DFT results

compound; space group; case; method; distance of the S defect from the nearest ideal Al lattice position [Å]
RuAl; Pm-3m; S on Al's site near Al on Ru's site; r²SCAN; 0.26